* SrHg3 (P4/mbm): r2SCAN+rVV10 highest plasma frequency of any direction 5.76 eV, difference between the highest and the lowest plasma frequency 1.06 eV
* Nb4NiB (P4/mcc): r2SCAN+rVV10 highest plasma frequency of any direction 3.18 eV, difference between the highest and the lowest plasma frequency 1.04 eV